{"formula": "Ga8Si3GeO4", "sg": "C2", "xc": "r2SCAN meta-GGA", "volume [Å3/atom]": 17}
{"formula": "TiNb3Co7Cu", "sg": "R3m", "case": "Ag substituting for Cu, 1 in 4", "xc": "r²SCAN+rVV10", "ΔE_sub [eV]": 1.6}
{"formula": "KLaSSe", "sg": "R3m", "case": "(11-20) surface, 10.8 Å film", "xc": "HSE06 hybrid DFT", "calculated energy band gap [eV]": 2.8}
{"formula": "diniobium carbide", "sg": "P-3m1", "case": "Cu dopant on a Nb site (Cu_{Nb}), substituted fraction x = 1/18", "xc": "r2SCAN meta-GGA", "mean density of states in a window of roughly ±0.4 eV centred on EF [states/eV per atom]": 0.404}
{"formula": "CaH2O2", "sg": "P21/c", "case": "neutral H vacancy (site 2 of 2), 40-atom cell", "xc": "HSE06 hybrid DFT", "average outward relaxation of the first-neighbor shell around the defect [angstrom]": 0.174, "maximum host-atom displacement [angstrom]": 0.181}
{"formula": "SnSi3CGe3", "sg": "Pmm2", "xc": "MS1", "mean density of states in a window of roughly ±0.4 eV centred on EF [states/eV per atom]": 0.117}
{"formula": "Rb2TaSCl5", "sg": "I4mm", "case": "N dopant on a S site (N_{S}), substituted fraction x = 1/4", "xc": "HSE06 hybrid DFT", "ΔE_sub [eV]": 3.2}
{"formula": "CoNb3S6", "sg": "P6322", "case": "Zr dopant on a Nb site (Zr_{Nb}) (site 1 of 2), substituted fraction x = 1/12", "xc": "r2SCAN meta-GGA", "remark": "doubtful: a missing or small moment may come from starting with too little spin, or none", "a [angstrom]": 5.787, "c [angstrom]": 11.67}